Simulation summary

[rVV10] Pt4S5Te3 [No. 6], neutral point defect S_i, 24-atom cell, chemical potentials of the pure elements: defect formation energy = 1.17 eV
[DFT (PBEsol)] zirconium titanium vanadium nitride Zr3TiVN5 [No. 44] (remark: not the ground state): net moment = 0.11 μB per atom